AlLaSrO$_4$ in #107, oxygen-site vacancy / r2SCAN, against HSE06's band edges / oxygen vacancy donor level below the conduction band minimum: 0.67 eV